Simulation summary

Crystal	Symmetry	System	Method	Result
tetragonal AlIn3As2Sb2	P-4m2	+3.6% uniaxial strain along [100], other dimensions held	PBEsol	total energy per atom referenced to zero strain 9.194 meV atom⁻¹; uniaxial stress σ (positive in tension) 3.015 GPa
rhombohedral RhInF6	R-3	-	HSE06	volume per atom 13.8 A^3/atom
orthorhombic PdSr2RaO5	Immm	-	r²SCAN	ρ 6.921 g cm⁻³; average nearest-neighbor distance ⟨dNN⟩ 2.238 Å; lattice parameter a 3.989 Å; length of lattice vector b 6.031 Å; length of lattice vector c 11.72 Å; mean Ra-site bond distance (CN = 10) 2.987 Å
CrB-type ScSi	-	at 4 GPa	vdW-DF	density of states N(E) averaged over approximately EF ± 0.2 eV 0.528 states/eV per atom; average vF 4.177 10⁵ m/s